DFT results

Q: What does PBEsol+DMFT give for MnNi5P in #123?
A: The maximum long-time d-shell magnetic moment in the paramagnetic phase is 3.644 μ_B and the largest instantaneous d-electron local moment is 3.785 μ_B.

Task: estimate the PBEsol+DMFT result for the point defect Cd_Ca in Ca2MnPd3As4 in #115 (1 in 8).
Answer: maximum long-time d-shell magnetic moment in the paramagnetic phase 3.685 μ_B and largest instantaneous d-electron local moment 3.814 μ_B

Q: What does PBEsol+DMFT give for the neutral point defect v_V in BaAg2VS4 in #23 (32-atom cell)?
A: The maximum long-time d-shell magnetic moment in the paramagnetic phase is 1.033 μ_B and the largest instantaneous d-electron local moment is 1.937 μ_B.

Task: estimate the PBEsol+DMFT result for the point defect C_O (site 1 of 4) in BaNb7O9 in #123 (1 in 18).
Answer: maximum long-time d-shell magnetic moment in the paramagnetic phase 0.114 μ_B and largest instantaneous d-electron local moment 1.586 μ_B

Q: What does PBEsol+DMFT give for the neutral point defect V_Pd in TiPdNiSn in #216 (32-atom cell)?
A: The maximum long-time d-shell magnetic moment in the paramagnetic phase is 0.156 μ_B and the largest instantaneous d-electron local moment is 1.647 μ_B.

Q: What does PBEsol+DMFT give for the neutral point defect V_Se in Zr3Ti3CoSe2 in #157 (27-atom cell)?
A: The maximum long-time d-shell magnetic moment in the paramagnetic phase is 0.204 μ_B and the largest instantaneous d-electron local moment is 1.639 μ_B.

Q: What does PBEsol+DMFT give for the point defect Pt_Mg in rocksaline MgMoN2 (1 in 8)?
A: The maximum long-time d-shell magnetic moment in the paramagnetic phase is 0.026 μ_B and the largest instantaneous d-electron local moment is 1.683 μ_B.

Task: estimate the PBEsol+DMFT result for FeCo10Ni in #25.
Answer: maximum long-time d-shell magnetic moment in the paramagnetic phase 1.444 μ_B, largest instantaneous d-electron local moment 2.240 μ_B and effective mass enhancement 2.093

Q: What does PBEsol+DMFT give for GdFeO3-type LaTiO3?
A: The maximum long-time d-shell magnetic moment in the paramagnetic phase is 0.432 μ_B and the largest instantaneous d-electron local moment is 1.349 μ_B.

Task: estimate the PBEsol+DMFT result for the point defect Sn_Zr in Zr2Ti2VN5 in #166 (1 in 8).
Answer: maximum long-time d-shell magnetic moment in the paramagnetic phase 0.871 μ_B and largest instantaneous d-electron local moment 1.981 μ_B

Q: What does PBEsol+DMFT give for a (110)-oriented WMnFeAl surface in #216 (8.2 Å film)?
A: The maximum long-time d-shell magnetic moment in the paramagnetic phase is 2.088 μ_B and the largest instantaneous d-electron local moment is 2.709 μ_B.

Task: estimate the PBEsol+DMFT result for Fe5Co3NiPd in #8.
Answer: maximum long-time d-shell magnetic moment in the paramagnetic phase 2.576 μ_B and largest instantaneous d-electron local moment 2.779 μ_B

Q: What does PBEsol+DMFT give for a neutral Co vacancy in MgCoNi2N in P4/mmm (30-atom cell)?
A: The maximum long-time d-shell magnetic moment in the paramagnetic phase is 0.903 μ_B and the largest instantaneous d-electron local moment is 1.567 μ_B.

Q: What does PBEsol+DMFT give for the neutral point defect Ga_Fe in Mg2FeGa3 in #194 (36-atom cell)?
A: The maximum long-time d-shell magnetic moment in the paramagnetic phase is 0.884 μ_B and the largest instantaneous d-electron local moment is 1.896 μ_B.

Task: estimate the PBEsol+DMFT result for the point defect Ru_Ti in Ruddlesden-Popper Sr2TiO4 in #139 (1 in 5).
Answer: maximum long-time d-shell magnetic moment in the paramagnetic phase 1.651 μ_B and largest instantaneous d-electron local moment 2.028 μ_B

Task: estimate the PBEsol+DMFT result for MgCoAs in #62.
Answer: maximum long-time d-shell magnetic moment in the paramagnetic phase 0.232 μ_B, largest instantaneous d-electron local moment 1.369 μ_B and effective mass enhancement 1.415